When ordered InSb0.5P0.5 (I-42d, #122) (temperature: 300, bands: hse06, carriers: electrons, doping: 19) is calculated with r2SCAN's bands fitted to HSE06's (with spin-orbit coupling), the band gap of the bands used, in HSE06 with spin-orbit coupling is 0.60 eV.